Calculated properties

Q: What does transition-state theory on HSE06-D3(BJ)//r2SCAN+rVV10 give for the reaction Mo(PhEt)(PhEt·H)* + H2 → MoH(PhEt)* + PhEt·H2 on amorphous Ta2O5 with 4.7 OH per nm², carrying the product of O-H* + Mo(PhEt)2 → O-Mo(PhEt)(PhEt·H)* (1.27 nm² cell, gas at 10 Pa) (remark: not checked against measurements; a lower path may exist; a structure isn't fully relaxed; its electronic state is in doubt; one patch of a glass that a learned potential made; the precursor's own reaction is doubtful; the reference surface isn't in its lowest form; the saddle may be that of another motion; the slab has a lower form; the surface rearranged as it relaxed)?
A: The log10 of the reverse rate constant in s⁻¹ (250 °C) is 8.2 and the log10 of the reaction probability per collision (250 °C) is -9.8.

Q: What does transition-state theory on optB88-vdW//r2SCAN+rVV10 give for the reaction MoO2Br2 → MoO2Br* + Br* at a full inhibitor layer of acetylacetone (enol) (bound by Hacac → C5H7O2* + ½ H2; 3.4 per nm²), less one molecule per cell, on TiN(100) (clean surface) (cell footprint 1.78 nm², gas pressure set to 10 Pa) (remark: not checked against measurements; from a constrained structure, not a true saddle; the top may be a constrained point on the way into the layer; with estimated vibrations)?
A: The log10 of the reverse rate constant in s⁻¹ (400 °C) is -12.4 and the log10 of the reaction probability per collision (400 °C) is -0.2.

Q: What does transition-state theory on rev-vdW-DF2//r2SCAN+rVV10 give for the reaction Hf(MeCp)2Me2 → C14H19Hf* + H* (by C-H scission; Hf(MeCp)2Me2 = dimethylbis(methylcyclopentadienyl)hafnium) at a full inhibitor layer of butanethiol (bound by BuSH → C4H9S* + ½ H2; 6.1 per nm²), less one molecule per cell, on bare Cu(111) (1.48 nm² cell, gas at 10 Pa) (remark: not checked against measurements; a product has no bond to the surface, and might desorb; an unconfirmed saddle; with estimated vibrations)?
A: The log10 of the reverse rate constant in s⁻¹ (250 °C) is -0.5.

Task: estimate the transition-state theory on optB88-vdW//r2SCAN+rVV10 result for the reaction C7H18NSi* + H2O → SiMe3(NEt2) + OH* at a full inhibitor layer of (diethylamino)trimethylsilane (bound by SiMe3(NEt2) → SiC7H18N* + ½ H2; 1.9 per nm²) on bare Ru(0001) (1.57 nm² cell, gas at 10 Pa) (remark: r2SCAN+rVV10 missed its lab check on layers' densities and losses).
Answer: log10 of the reverse rate constant in s⁻¹ (250 °C) -0.3 and log10 of the reaction probability per collision (250 °C) -9.1

Q: What does transition-state theory on HSE06-D3(BJ)//r2SCAN+rVV10 give for the reaction acetone → acetone* (bound by its C and its O, with one of the surface's OH pulled off it and onto the C in the product's settled form) on amorphous Al2O3 with 7.2 OH per nm² (1.11 nm² cell, gas at 10 Pa) (remark: r2SCAN+rVV10 missed its lab check on sticking probabilities; a lower path may exist; one patch of a glass that a learned potential made; the slab has a lower form)?
A: The log10 of the reverse rate constant in s⁻¹ (250 °C) is 5.7.

Task: estimate the transition-state theory on rev-vdW-DF2//r2SCAN+rVV10 result for the reaction HfCl4 → HfCl3* + Cl* at a full inhibitor layer of FC6H4NH2 (bound by FC6H4NH2 → C6H5NF* + ½ H2; 2.7 per nm²), less one molecule per cell, on bare W(110) (1.48 nm² cell, gas at 10 Pa) (remark: not checked against measurements; from a constrained structure, not a true saddle; with estimated vibrations).
Answer: log10 of the reverse rate constant in s⁻¹ (250 °C) 12.6 and log10 of the reaction probability per collision (250 °C) 0.0

Q: What does transition-state theory on HSE06-D3(BJ)//r2SCAN+rVV10 give for the reaction N-H* + RuO4 → N-RuO3(OH)* (with one of the surface's N pulled off it and onto the Ru in the product's settled form) on aminated m-HfO2(001) with 3.8 bridging NH2/nm² and 3.8 bridging OH/nm² (cell footprint 1.06 nm², gas pressure set to 10 Pa) (remark: r2SCAN+rVV10 missed its lab check on sticking probabilities; the slab has a lower form)?
A: The log10 of the reverse rate constant in s⁻¹ (250 °C) is -5.4.

Task: estimate the transition-state theory on rev-vdW-DF2//r2SCAN+rVV10 result for the reaction Ru(acac)2(CO)2 → Ru(acac)(CO)2* + acac* (Ru(acac)2(CO)2 = bis(acetylacetonato)dicarbonylruthenium) on bare molybdenum(110) (cell footprint 1.54 nm², gas pressure set to 10 Pa) (remark: this method missed its lab check on sticking probabilities; a higher saddle may lie on the way; a lower path may exist; a structure isn't fully relaxed; an unconfirmed saddle; the saddle may be that of another motion; with estimated vibrations).
Answer: log10 of the reverse rate constant in s⁻¹ (250 °C) 4.3 and log10 of the reaction probability per collision (250 °C) 0.0

Task: estimate the transition-state theory on optB88-vdW//r2SCAN+rVV10 result for the reaction Si-H* + MoCl5 → Si-Cl* + MoHCl4 at a full inhibitor layer of (dimethylamino)trimethylsilane (bound by SiMe3(NMe2) + H* → SiC3H9* + C2H7N; 3.4 per nm²), less one molecule per cell, on (2×1)-reconstructed Si(100) with each dimer capped by one OH and one H (OH groups all on the same side of the row) (cell footprint 1.18 nm², gas pressure set to 10 Pa) (remark: not checked against measurements; an unconfirmed saddle; with estimated vibrations).
Answer: log10 of the reverse rate constant in s⁻¹ (400 °C) 4.5 and log10 of the reaction probability per collision (400 °C) -6.1

Task: estimate the transition-state theory on optB88-vdW//r2SCAN+rVV10 result for the reaction Ru(EtCp)(dmpd) → C14H19Ru* + H* (by C-H scission; Ru(EtCp)(dmpd) = (2,4-dimethylpentadienyl)(ethylcyclopentadienyl)ruthenium) on bare Pt(111) (1.07 nm² cell, gas at 10 Pa) (remark: r2SCAN+rVV10 missed its lab check on sticking probabilities; a higher saddle may lie on the way; crowded by its periodic images; its electronic state is in doubt).
Answer: log10 of the reverse rate constant in s⁻¹ (250 °C) 6.1 and log10 of the reaction probability per collision (250 °C) 0.0

Task: estimate the transition-state theory on r2SCAN+rVV10 result for the reaction [C2H3O2]* + HfCl4 → Cl* + [C2H3O2]HfCl3* at a full inhibitor layer of acetic acid (bound by AcOH + OH* → C2H3O2* + H2O; 4.5 per nm²), less one molecule per cell, on hydroxylated m-ZrO2(-111) surface (4.5 bridging OH/nm²) (cell footprint 1.33 nm², gas pressure set to 10 Pa) (remark: not checked against measurements; a higher saddle may lie on the way; an unconfirmed saddle; in the adsorbed product the ligand only bridges to the surface; with estimated vibrations).
Answer: log10 of the reverse rate constant in s⁻¹ (250 °C) 7.8

Task: estimate the transition-state theory on rev-vdW-DF2//r2SCAN+rVV10 result for the reaction Hf(NMe2)4 → C8H23HfN4* + H* (by C-H scission, on the surface's metal atoms; Hf(NMe2)4 = tetrakis(dimethylamido)hafnium) at a full inhibitor layer of (dimethylamino)trimethylsilane (bound by SiMe3(NMe2) → SiC5H14N* + ½ H2; 1.9 per nm²), less one molecule per cell, on bare TaN(100), cubic phase, distorted (cell footprint 1.54 nm², gas pressure set to 10 Pa) (remark: not checked against measurements; its electronic state is in doubt; no path to this product was searched; the ideal slab's distortion is peculiar to this cell; with estimated vibrations).
Answer: log10 of the reverse rate constant in s⁻¹ (250 °C) -0.1